Calculated properties

amorphous multicomponent oxide with In, Ga and Zn cations in a mole ratio of 1:3:6, In atom (neighbours O at 2.00, 2.09, 2.19, 2.22 and 2.25 Å; nearest metal Zn at 3.02 Å; 3.99 Å from the defect) at interstitial H (charge 0; as H on metal; nearest metals Zn at 1.8 Å, Zn at 1.8 Å, Zn at 2.1 Å, Zn at 2.4 Å and Ga at 3.0 Å)
functional: LAK on r2SCAN geometries
remark: a learned potential made the glass; the structure isn't a minimum in HSE06; this form is never the stable one in HSE06
s-channel spin population in the atom's projector augmented-wave sphere: -0.002 electrons
l = 1 projected spin population in the atom's PAW augmentation sphere: -0.001 electrons
atomic d spin population ρ_d within the PAW radius: 0.001 electrons

gaseous PhEt, name: ethylbenzene
functional: ωB97M-V//ωB97X-D3(BJ)
energy of the relaxed cation relative to the cation at the neutral geometry: -0.17 eV

elementary step *NH → *H + *N on the Al/Co-terminated (110) surface of CoAl
functional: r2SCAN+rVV10//rev-vdW-DF2
remark: the same calculation in rev-vdW-DF2 missed its lab check; the slab's lower magnetic state isn't used
activation barrier relative to the adsorbed reactant: 1.47 eV

PtF5 [P21/c]
functional: rev-vdW-DF2
remark: open d shells are described poorly without a U
minimum F-F distance: 2.670 angstrom
closest F-Pt contact: 1.870 angstrom

Si₄₂C₁₀O₆₄ model of amorphous silicon oxycarbide containing 9 at.% carbon and no hydrogen, reaction Si-O + H2O → Si-OH + H-O of one molecule with one Si-O bond, at one 1.63 Å bond picked as typical, with the attacked Si bonded to 3 O and 1 C, and the leaving O to 2 Si at an angle of 139° to the bond, before the molecule comes
functional: r2SCAN+rVV10
remark: the glass is a bond-switching model
Bader effective charge of the Si being attacked: 3.07 e
leaving O Bader charge: -1.63 e

(010) 180° domain wall in orthorhombic Pca21 HfO₂, with the tetragonal pattern reversed and the polar layers shifted by half a cell, at +2% biaxial strain across the polar axis
functional: HSE06 on r2SCAN+rVV10 geometries
remark: not checked against measurements
domain wall energy density: 317.2 mJ/m²

gas-phase dissociative electron attachment e⁻ + GaH2(NHMe) → GaH2⁻ + NHMe
functional: B2GP-PLYP-D3(BJ)//ωB97X-D3(BJ)
remark: not checked against measurements
0 K thermochemical threshold energy: 2.66 eV

the reaction H2O* → OH* + H* on Rh(111) precovered with 11.9 O per nm², 1.01 nm² cell
functional: rev-vdW-DF2
O–H distance in the transition state, breaking bond: 1.67 angstrom
imaginary frequency of the transition state (magnitude, rigid slab): 529 1/cm
net Bader charge on the adsorbate in the activated complex: -0.24 e
zero-point energy contribution to the forward activation barrier: -0.20 eV